DFT results

At the r²SCAN level, Ru2PtPdNi4 (Pmm2) shows a volume of 12.5 Å3/atom.
At the PBEsol level, FeAg9Zn2 (P4/mmm, #123) shows an electronic density of states near the Fermi level (within about 0.4 eV) of 0.567 states/eV per atom, a spin polarization around the Fermi energy of -45.16 % and a largest atomic spin magnetic moment of 2.948 μB.